When MnFe₄Al₃ (P4/mmm) is calculated with r2SCAN meta-GGA, the ΔE_f is -0.14 eV/atom.

We ran r2SCAN+U on Sr₈Cu₇MgF₃₂ (Immm) and found that its calculated E_g (with SOC) is 3.57 eV.

When SrGa₄ (I4/mmm) is calculated with r2SCAN meta-GGA, the modulus of rigidity (G) is 30 GPa and the Young's modulus E is 77 GPa.

We ran r2SCAN meta-GGA on ordered PbHf₀.₅Zr₀.₅O₃ (R3) and found that its bulk modulus B_0 is 88 GPa.

When Ti₇WN₈ (Fm3̄m) is calculated with r2SCAN meta-GGA, the modulus of rigidity (G) is 187 GPa and the Young's modulus E is 467 GPa.

When CdBiSb (P1) is calculated with r2SCAN meta-GGA, the volume is 31.2 Å^3/atom.

When YRh₄Ga₃ (R3̄m) is calculated with r2SCAN meta-GGA, the crystal elongation from the Wulff construction is 1, the degree of flatness of the equilibrium particle shape is 1.029, the Wulff area ratio A_{hkl}/A_total for the dominant form is 39 %, the weighted surface energy of the Wulff shape is 1.51 J/m², the formation energy ΔE_f for a 5 nm crystallite is -0.614 eV/atom and the sphericity of the equilibrium crystal shape is 0.95.

When Hg2Nb2O7 (Fd-3m) is calculated with r2SCAN meta-GGA, the net magnetic moment μ is 0.00 μB/atom.